Simulation summary

Within DFT (PBEsol), S_O in Zr3O in R-3c (1 out of 8) is found to have a ΔE_sub of 3.04 eV.

The (110) surface of Rh4Cu in I4/m (12.6 Å film) was studied in WC (remark: doubtful: it includes the strain energy of another functional's geometry), where its surface energy equals 2.84 J m⁻².

Within r2SCAN meta-GGA, Ga_Zn in LaAu4ZnAl2 in R-3m (1 out of 4) is found to have a ΔE_sub of 0.44 eV.

MnFeGe in Pmmn was studied in BEEF-vdW, where its density of states N(E) averaged over approximately E_F ± 0.4 eV equals 0.590 states/eV per atom, its spin polarization near the Fermi level equals -41.38 % and its max. atomic spin moment m_s equals 2.961 Bohr magnetons.

V_Pt[0] (next to 4 Nb and 8 Pt) in NbPt5Pd2 in I4/mmm (32-atom supercell, elemental reference states) was studied in DFT (PBEsol), where its ΔE_f equals 1.44 eV.

Sn_As (12-fold site) in Ca2Mg5As3N2 in I4/mmm (1 out of 12) was studied in PET-OMat-S (machine-learned potential), where its ΔE_sub equals 1.40 eV.

Sn2Te3 in R-3m was studied in r2SCAN+rVV10+SOC, where its density of states N(E) averaged over approximately E_F ± 0.2 eV equals 0.471 states/eV per atom.

Within vdW-DF, V_Ga[0] (site 3 of 3) in ordered Ga0.75Al0.25N in R3m (32-atom supercell, elemental reference states) (remark: doubtful: it includes the strain energy of another functional's geometry) is found to have a ΔE_f of 6.59 eV.